DFT results

| Formula | Space group | Method | Remark | Formation energy [eV atom⁻¹] |
|---|---|---|---|---|
| MgZrAg | P4/nmm | DFT (LDA) | doubtful: it includes the strain energy of another functional's geometry | -0.1 |